At the ωB97X-D3(BJ) level, the transition state for the gas-phase protolysis reaction Pt(NH2)2F4 + NH3 → Pt(NH2)3F3 + HF (singlet path) shows a magnitude of the imaginary frequency of 574 cm-1 and a total Hirshfeld charge on the first reactant's atoms of -0.23 e. At the ωB97X-D3(BJ) level, the transition state of the gas-phase ligand metathesis of NbHF4 with SiH4 yielding NbH2F3 and SiH3F (singlet path) shows a magnitude of the imaginary frequency of 284 cm-1, a Nb-Si distance (additional bond between the two reactants) of 3.03 Å, a Nb-Si Mayer bond order (additional bond between the two reactants) of 0.23 and a total Hirshfeld charge on the first reactant's atoms of -0.02 e. At the ωB97X-D3(BJ) level, the transition state of the gas-phase reaction Hf(CH3O)(MeCp)2(CH3) + cyclo[OSiH2OSiH2] → Hf(OSiH2OSiH2(cyclo[C(CH3)CHCHCHCH]))(CH3O)(MeCp)(CH3) (singlet path; second reactant: a molecular model of a siloxane ring of two Si; surface modeled: silica) shows a magnitude of the imaginary frequency of 93 cm-1 and a total Hirshfeld charge on the first reactant's atoms of 0.21 e. According to B3LYP-D4/C-PCM, the second transition state in the aqueous cleavage of the Si-N bond of Si(OH)2-NH in the ring Si(OH)2NH(SiH2NH) (a cluster model of silicon nitride) by water (helped by H3PO4) (3 further explicit waters, etchant at 1 mol/L, associative path; at this point: 2 H transfers) has a magnitude of the imaginary frequency of 653 cm-1.